First-principles data

Calculations on HfO₂:Ti (3.12 cat%) in the monoclinic P21/c phase (unstressed, disorder represented by a single Hf₃₁TiO₆₄ quasirandom cell) with DFT-PBEsol (remark: not checked against measurements) yield an ε_∞ (mean) of 5.02.
With r²SCAN+rVV10, we obtain for a gain peak (mostly the Si-H stretch of SiH bonded to three Si) in the infrared difference spectrum (after less before, reacting groups only, field normal to the surface, 20 cm-1 line width) of the step O-H* + MoO2Cl2 → O-MoO2Cl* + HCl on Si(100)-(2×1), with one OH and one H on each dimer, and every OH on the same side of the row (1.2 nm² cell) (remark: the product may have lower forms) a harmonic vibrational wavenumber ν̃ of 2173 cm⁻¹.
With CCSD(T)//ωB97X-D3(BJ), we obtain for the gas-phase dissociation PH(NMe2) → P(NMe2) + H (remark: not checked against measurements; spin-contaminated) a BDE at 0 K of 3.12 eV.
Calculations on H interstitial in amorphous In-Ga-O (In:Ga = 2:1) (E_F − E_CBM = 0, Δμ = 0 with respect to ½H₂) with DFT-HSE06 (remark: a learned potential made the glass; the activation energy is too high, to judge by measurements) yield a σ(E_f,min + E_m,LR) over samples, q = +1 of 0.08 eV.